DFT results

Formula, Symmetry, System, Method, Result
MnFeCo4Ga2, "R3m, rhombohedral", "(11-20) biaxial strain, ε = +1.2%", GGA-PBEsol, lattice parameter a 4.011 Å; unit-cell edge length c 39.65 Å; calculated density 8.857 g/cm³; average distance from each atom to its closest neighbor 2.426 Å; shortest center-to-vertex distance in the Ga coordination polyhedron 2.417 Å; maximum distance from Ga to its first-shell neighbors 2.918 Å
Ta6Sn2As, P-62m, -, GGA-PBEsol, lowest q = 0 optical phonon frequency ν_opt (minus sign if imaginary) 50.24 cm-1
Gd3S2F4, "I4/mmm, tetragonal", -, GGA-PBEsol, volume per atom 16 Å³ per atom
CH7Ga3O, "P-1, triclinic", "(010) plane strained biaxially by -3.6%, remaining dimensions unchanged", rVV10, E_strain 2.238 meV/atom; mean in-plane stress σ_∥ (positive = tensile) -0.774 GPa
VB3, "R-3m, rhombohedral", -, PET-MAD-S 1.6 (machine-learned potential), lowest q = 0 optical phonon frequency ν_opt (minus sign if imaginary) 209.4 cm-1
Ba2CoPtN, "P4/mmm, tetragonal", at 6 GPa, GGA-PBEsol, "near-Fermi-level density of states (DOS, window half-width ≈ 0.4 eV) 0.425 states/eV per atom; maximum local spin moment 0.685 μ_B"
CdZrSi2O7, "C2, monoclinic", -, v2-sregTM, onset energy of strong light absorption (abs. coeff. 10/μm) 5.011 eV; reflectance (589 nm) 9.819 %; refractive index at a wavelength of 589 nm 1.913; k (589 nm) 0.000; refractive index at a wavelength of 193 nm 1.891; k (193 nm) 0.666
AlSnSb, "P-3m1, trigonal", -, r²SCAN, volume per atom 32 Å³ per atom